Task: estimate the r2SCAN+rVV10 result for C18H20N2O4S2 (P-1).
Answer: E(VB) − E(VB−1) 0.23 eV

Q: What does r2SCAN+rVV10 give for LaTlTeSe (R3m, #160)?
A: The E(VB) − E(VB−1) is 0.73 eV.

Q: What does r²SCAN give for CaSc2HfS6 (R3)?
A: The E(VB) − E(VB−1) is 0.02 eV.

Task: estimate the r²SCAN result for Li2SiO3 (Cmc21).
Answer: E(VB) − E(VB−1) 0.00 eV

Task: estimate the r2SCAN+rVV10 result for Na2YInBr6 (R3).
Answer: E(VB) − E(VB−1) 1.31 eV

Q: What does r2SCAN+rVV10 give for HoSmNCl3 (C2/m, #12)?
A: The E(VB) − E(VB−1) is 0.54 eV.

Q: What does r2SCAN+rVV10 give for TmTbRb2Te4 (P2/m, #10)?
A: The E(VB) − E(VB−1) is 0.00 eV.

Q: What does r2SCAN+rVV10 give for C8H6N2O3 (P2_1/c, #14)?
A: The E(VB) − E(VB−1) is 0.00 eV.

Task: estimate the r2SCAN+rVV10 result for Ca2ZnSb2 (Pnma).
Answer: E(VB) − E(VB−1) 0.11 eV

Task: estimate the r2SCAN+rVV10 result for C13H8ClF2NO (P-1).
Answer: E(VB) − E(VB−1) 0.28 eV

Task: estimate the r2SCAN+rVV10 result for Hg3TeS2F6 (P-3m1, #164).
Answer: E(VB) − E(VB−1) 1.88 eV

Q: What does r²SCAN give for Ba4Nb2O9 (P63/m)?
A: The E(VB) − E(VB−1) is 0.00 eV.

Q: What does r2SCAN+rVV10 give for AuCdRbS2 (P2/c, #13)?
A: The E(VB) − E(VB−1) is 0.29 eV.

Q: What does r2SCAN+rVV10 give for BeZnTe2 (Pmc2_1, #26)?
A: The E(VB) − E(VB−1) is 0.04 eV.

Q: What does r2SCAN+rVV10 give for SnInAgSe4 (Imma, #74)?
A: The E(VB) − E(VB−1) is 0.06 eV.

Q: What does r2SCAN+rVV10 give for PaAc2KSe6 (R3, #146)?
A: The E(VB) − E(VB−1) is 0.05 eV.

Q: What does r²SCAN give for Ga2Al2GeO8 (C2/m)?
A: The E(VB) − E(VB−1) is 0.24 eV.

Q: What does r²SCAN give for AlRb2CsF6 (R-3m, #166)?
A: The E(VB) − E(VB−1) is 0.00 eV.

Q: What does r²SCAN give for Na2Y2O7B2 (P2_1/c, #14)?
A: The E(VB) − E(VB−1) is 0.00 eV.

Q: What does r²SCAN give for ordered BeTe0.5Se0.5 (P-4m2, #115)?
A: The E(VB) − E(VB−1) is 0.00 eV.

Task: estimate the r²SCAN result for Al2AgOCl5 (Pbca, #61).
Answer: E(VB) − E(VB−1) 0.00 eV

Q: What does r2SCAN+rVV10 give for HoRbTe2 (R-3m, #166)?
A: The E(VB) − E(VB−1) is 0.00 eV.

Q: What does r²SCAN give for PbNaRb3O4 (P2_1/c, #14)?
A: The E(VB) − E(VB−1) is 0.00 eV.

Task: estimate the r²SCAN result for WZrLi2N4 (Pmn2_1, #31).
Answer: E(VB) − E(VB−1) 0.00 eV